Simulation summary

r²SCAN gives BaSrPt2Ga2 (P-3m1) an electronic density of states N(EF) with SO coupling of 0.55 per eV per atom.
r²SCAN+rVV10 gives Ag1 Cl6 K1 Zn2 (#15) an effective electron mass at 20° to the ab-plane normal of 0.38 m0, an effective mass mn* for electrons 20° away from the a axis of 0.43 m0 and an electron m* (∥ b) of 0.50 m0.
r²SCAN predicts that Zr3Mn (P4/mmm) has a reflectivity (450 nm) of 54 %, a reflectivity (550 nm) of 53 %, a reflectivity (633 nm) of 61 % and a reflectivity (650 nm) of 62 %.
r²SCAN gives Al1 Ca1 F1 Ge1 (#129) a valence-band hole effective mass within the ab plane of 0.22 m0.
r²SCAN gives TiCu3 (Pmmn) a ratio of absorption cross-section to particle volume for a small sphere suspended in water at wavelengths of 400 to 700 nm of 15 μm²/μm³ and a ratio of absorption cross-section to particle volume for a small sphere suspended in water at wavelengths of 700 to 1350 nm of 5.3 μm²/μm³.
r²SCAN+rVV10 gives Mg1 Rb2 Se6 Zr2 (#12) a first-neighbor distance r(Zr–Se) of 2.70 angstrom, a first-neighbor distance r(Mg–Se) of 2.74 angstrom and a first-neighbor distance r(Rb–Se) of 3.38 angstrom.
r²SCAN+U predicts that γ-LiFeO2 (I41/amd) has a valence-band hole effective mass within the ab plane of 1.6 m0 and a m*h,∥c of 3.0 m0.
r²SCAN+rVV10 gives Cl5 Cs2 I1 Tc1 (#107) a magnitude of e²qQ/h at the Tc site of 3.12 MHz, a highest Tc NQR frequency of 0.520 MHz, an I-site Vzz of 50.9 ×10²¹ V/m², an EFG asymmetry parameter η at the I site of 0.00, a magnitude of e²qQ/h at the I site of 847 MHz and a highest I NQR frequency of 254 MHz.
r²SCAN gives ScTi2N (Cmmm) (remark: metallic, and in good metals electrons carry most of the heat) an electronic heat conductivity λe at 300 K by the Wiedemann–Franz–Lorenz law of 23 W/(m·K), a ratio of bulk to shear moduli (K/G) of 1.69, a speed of longitudinal sound waves of 7.28 km s⁻¹, a shear-wave speed cs of 4.19 km s⁻¹, a mean sound speed of 4.65 km s⁻¹, a θ_Debye of 560 K and a minimum lattice thermal conductivity of 1.4 W/(m·K).
r²SCAN shifted to the HSE06 gap predicts that Fe1 Nb2 Ru1 Sb2 (#6) has a zero-frequency electronic refractive index of 4.35, an electronic contribution to the dielectric constant of 18.9, a refractive index n (λ = 589 nm) of 6.28, an optical birefringence (λ → ∞) of 0.021, a birefringence at a wavelength of 589 nm of 0.088 and a direct absorption onset at α = 1 μm⁻¹ of 1.92 eV.
r²SCAN gives Li2NbO3 (Immm) (remark: metallic, and in good metals electrons carry most of the heat) a ratio of bulk to shear moduli (K/G) of 1.48, a speed of longitudinal sound waves of 7.78 km s⁻¹, a shear-wave speed cs of 4.64 km s⁻¹, a mean sound speed of 5.13 km s⁻¹, a θ_Debye of 731 K and a minimum lattice thermal conductivity of 2.2 W/(m·K).
r²SCAN+rVV10 gives Br1 Np1 O2 (#11) an electron m* (∥ b) of 2.7 m0 and a conduction-band effective mass along a of 2.8 m0.
r²SCAN predicts that Ba2 Ge3 (#63) has an interband contribution to ε2 at 3 eV of 13 and an interband contribution to ε2 at 5 eV of 6.6.
r²SCAN+U gives Ba1 Mn2 O8 P2 (#142) an E_form of -2.71 eV/atom.
r²SCAN+rVV10 gives C₂₀H₁₀F₂N₂O₂ (#14) a hull distance of 248 meV per atom, a cohesive energy Ec of 5.63 eV/atom and a crystallographic density Dx of 1.73 g/cm^3.
r²SCAN+rVV10 gives the 121Sb nuclear gamma resonance (NGR) spectrum of Sb6 Sc5 Zr1 (#12) an average isomer shift relative to InSb of 1.38 mm/s.